## rocksalt KCl, O_Cl, 25% O
hybrid DFT (HSE06) results
net spin moment of the cell: 1 μB
largest spin moment on one atom: 0.973 μB

## ZrVO4 (P2/c, no. 13), Zr_V (q = 0), 24-atom cell
DFT (r2SCAN) results
net spin moment of the cell: 3 μB
largest spin moment on one atom: 0.833 μB